Computed values

LiSrBi2 [P4/nmm] / r²SCAN / average volume per atom 30.3 Å³ per atom